DFT results

Within r2SCAN+SOC, Ca4LaYSe6 (No. 12) (remark: doubtful: it includes the strain energy of another functional's geometry) is found to have an energy of mixing from Ca2LaSe3 and Ca2YSe3 in the P-3m1 structure of 4.634 meV/atom.